First-principles data

GGA-PBEsol gives the band of the antisymmetric Si-C stretch of CH3 bonded to Si (mixed with the motion of the slab's own bonds; rock of CH3 bonded to Si; 2 modes per cell) at the reacting site before the step O-SiMe3* + HfCl4 → O-HfCl3* + SiMe3Cl (earlier: SiMe3(NMe2) binds at O-H and loses NMe2 as HNMe2) on OH-terminated α-cristobalite SiO2(101) with 4.9 single Si-OH groups per nm² (simulation cell of 1.6 nm²) (remark: not checked against measurements; less sure, as it couples to atoms that were held; rough, from few k-points) an IR intensity per cell summed over both in-plane directions of 260 km/mol.